hexagonal CsMgCl3 [P63/mmc], neutral Mg vacancy, 30-atom cell, from the pure elements by SevenNet-l3i5 (machine-learned potential) → formation energy 6.43 eV
tetragonal GeN4Si2 [I-42d, #122], neutral silicon monovacancy (V_{Si}), 28-atom cell, from the pure elements by MACE-MPA-0 (machine-learned potential) → formation energy 9.89 eV
triclinic AlIn5P6 [P1, #1], neutral indium monovacancy (V_{In}) (site 2 of 5), 24-atom cell, from the pure elements by PET-OMAD-S (machine-learned potential) → formation energy 4.22 eV
monoclinic Ni3PdSi4 [P21/m, #11], neutral nickel monovacancy (V_{Ni}) (site 1 of 3), 32-atom cell, from the pure elements by r2SCAN (remark: doubtful: it includes the strain energy of another functional's geometry) → formation energy 2.02 eV
monoclinic IrSi2Ti [P21/m, #11], neutral titanium monovacancy (V_{Ti}), 32-atom cell, from the pure elements by MACE-MPA-0 (machine-learned potential) → formation energy 1.51 eV
SnGe4SiN8 [C2/m], neutral N vacancy (next to 3 Ge and 1 Sn), 28-atom cell, from the pure elements by SevenNet-l3i5 (machine-learned potential) → formation energy 1.15 eV
orthorhombic Nb3O8Ta [Cmmm, #65], neutral niobium monovacancy (V_{Nb}) (site 2 of 2), 24-atom cell, from the pure elements by r2SCAN → formation energy 0.94 eV
hexagonal B4NbW [P-6m2, #187], neutral niobium monovacancy (V_{Nb}), 48-atom cell, from the pure elements by PET-MAD-S 1.6 (machine-learned potential) → formation energy 4.49 eV
rhombohedral As6In7P [R3, #146], neutral indium monovacancy (V_{In}) (site 1 of 3), 28-atom cell, from the pure elements by PET-OMat-S (machine-learned potential) → formation energy 3.34 eV
trigonal MoS2Se2W [P3m1, #156], neutral sulfur-on-selenium antisite defect (S_{Se}) (site 3 of 4), 36-atom cell, from the pure elements by r2SCAN+D3(BJ) → formation energy -0.62 eV
cubic Cu [Fm-3m, #225], neutral copper self-interstitial (Cu_{i}), 27-atom cell, from the pure elements by GFN1-xTB (tight binding) → formation energy 2.22 eV
monoclinic MoSe4Te4W3 [Pm, #6], neutral tungsten-on-tellurium antisite defect (W_{Te}) (site 4 of 4), 24-atom cell, from the pure elements by optB88-vdW (remark: doubtful: it includes the strain energy of another functional's geometry) → formation energy 4.02 eV
orthorhombic CGe3Si4 [Amm2, #38], neutral carbon-on-silicon antisite defect (C_{Si}) (next to 4 Ge), 32-atom cell, from the pure elements by LDA (remark: doubtful: it includes the strain energy of another functional's geometry) → formation energy 1.60 eV
orthorhombic GaIn2P3 [Imm2, #44], neutral gallium monovacancy (V_{Ga}), 30-atom cell, from the pure elements by PET-OMat-S (machine-learned potential) → formation energy 4.25 eV
monoclinic HfO2 [P21/c], neutral F interstitial, 24-atom cell, from the pure elements by SevenNet-0+D3(BJ) (machine-learned potential) → formation energy -0.26 eV
nevskite (BiSe), neutral bismuth monovacancy (V_{Bi}) (site 3 of 3), 36-atom cell, Se-rich by revPBE+D3(BJ) → formation energy 1.85 eV
trigonal PtSeTe [P3m1, #156], neutral selenium-on-tellurium antisite defect (Se_{Te}), 27-atom cell, from the pure elements by PET-MAD-S 1.6 (machine-learned potential) (remark: doubtful: it includes the strain energy of another functional's geometry) → formation energy -0.04 eV
trigonal AlGaInN3 [P3m1, #156], neutral nitrogen monovacancy (V_{N}) (next to 1 Al and 3 In), 36-atom cell, from the pure elements by PBEsol → formation energy 1.80 eV
orthorhombic GeSi [Pmc21, #26], neutral silicon monovacancy (V_{Si}) (next to 2 Ge and 2 Si), 24-atom cell, Ge-rich by PBE → formation energy 2.36 eV
tetragonal Bi2O2Se [I4/mmm, #139], neutral bismuth monovacancy (V_{Bi}), 25-atom cell, from the pure elements by MACE-MPA-0+D3(BJ) (machine-learned potential) → formation energy 4.35 eV
trigonal Ga3InSe2Te2 [P3m1, #156], neutral gallium-on-indium antisite defect (Ga_{In}), 32-atom cell, from the pure elements by RPBE+D3 (remark: doubtful: it includes the strain energy of another functional's geometry) → formation energy -0.29 eV
Se4SnZr, neutral selenium-on-tin antisite defect (Se_{Sn}) in a sheet, 36-atom cell, from the pure elements by PBE (remark: doubtful) → formation energy 1.46 eV
monoclinic AlInN4Sc2 [Cm, #8], neutral scandium monovacancy (V_{Sc}) (site 2 of 2), 32-atom cell, from the pure elements by PBE → formation energy 8.78 eV
orthorhombic O2Si [C2221, #20], neutral oxygen monovacancy (V_{O}) (site 3 of 3), 36-atom cell, Si-rich by LDA → formation energy 0.82 eV
orthorhombic MoS4Se4W3 [Pmm2, #25], neutral tungsten monovacancy (V_{W}) (site 1 of 3), 24-atom cell, from the pure elements by PET-OMat-S+D3(BJ) (machine-learned potential) → formation energy 6.08 eV
monoclinic Al5As5GaP [Pm, #6], neutral gallium-on-aluminum antisite defect (Ga_{Al}) (site 1 of 5), 24-atom cell, from the pure elements by PBE → formation energy 0.33 eV
trigonal GaInP2 [P3m1, #156], neutral indium monovacancy (V_{In}), 36-atom cell, from the pure elements by PET-OMat-S (machine-learned potential) → formation energy 3.65 eV
tetragonal AlGa3P4 [P-4m2, #115], neutral fluorine in an interstitial position (F_{i}), 32-atom cell, from the pure elements by r2SCAN (remark: doubtful: it includes the strain energy of another functional's geometry) → formation energy -1.94 eV
gamma-N4Si3 [Fd-3m, #227], neutral nitrogen monovacancy (V_{N}), 28-atom cell, Si-rich by PBE → formation energy 3.22 eV
orthorhombic Al12NbTaTi2 [Pmmm, #47], neutral titanium monovacancy (V_{Ti}), 32-atom cell, from the pure elements by LDA (remark: doubtful: it includes the strain energy of another functional's geometry) → formation energy 2.82 eV
trigonal As2GaIn3P2 [P3m1, #156], neutral gallium self-interstitial (Ga_{i}), 32-atom cell, from the pure elements by SevenNet-l3i5 (machine-learned potential) → formation energy 1.39 eV
monoclinic Al2C3Zr5 [C2/m, #12], neutral carbon-on-aluminum antisite defect (C_{Al}), 30-atom cell, from the pure elements by PBEsol → formation energy 3.33 eV